Calculated properties

crystal	symmetry	system	theory	remark	result
SiCl3(ads) → SiCl2(ads) + Cl(ads) on the Rh(111) surface	-	-	r²SCAN+rVV10//rev-vdW-DF2	not checked against measurements; the slab's lower magnetic state isn't used	reaction energy (each species adsorbed separately) -0.82 eV
Al2CaZn2	I4/mmm, tetragonal	single-crystalline, (001) top surface, in-plane current with I ⟂ [100], specularity parameter p = 0 at all surfaces	r²SCAN + a Boltzmann size-effect model	not checked against measurements; its bulk resistivity comes from a calculation that missed its lab check	thin-film resistivity at 295 K (5 nm thick) 14.4 μΩ cm; thin-film resistivity at 295 K (10 nm thick) 11.2 μΩ cm; thin-film resistivity at 295 K (20 nm thick) 9.44 μΩ cm